Simulation summary

We ran r²SCAN on GeHfO3 (space group P21/m) and found that its elastic Debye temperature is 373.7 K.